Calculated properties

| Formula | Symmetry | System | Theory | Electronic density of states near the Fermi level (within about 0.2 eV) [states/eV per atom] | Mean Fermi speed [10⁵ m/s] | Elastic strain energy [meV/atom] | Uniaxial stress (tension positive) [GPa] |
|---|---|---|---|---|---|---|---|
| beta1-Cu3Al | Fm-3m | +1.5% uniaxial deformation along [111] | r2SCAN meta-GGA | 0.257 | 12.16 | 2.299 | 4.030 |